According to r2SCAN ΔSCF, an O atom (neighbours Ga at 1.82 Å (which has 4 O), Zn at 1.98 Å (4 O), In at 2.04 Å (5 O); 2.95 Å from the defect) at interstitial H (charge -1; as H on metal; nearest metals In at 1.8 Å, Ga at 2.8 Å, In at 3.1 Å, In at 3.1 Å and Zn at 3.2 Å) in amorphous InGaZnO4 of low density (4.75 g/cm³) (remark: not checked against measurements; a learned potential made the glass; usually not the lowest form at this charge; without the cell's charged background, about 0.2 eV higher per unit of positive charge) has an O 1s binding energy relative to the average for oxygen in the defect-free film of -0.71 eV.